First-principles data

According to r2SCAN+rVV10, monoclinic CuPd3O8 (C2/m, no. 12) has an energy above hull (E_hull) of 122 meV per atom, a cohesive energy of 3.76 eV/atom and a crystallographic density D_x of 6.37 g/cm³.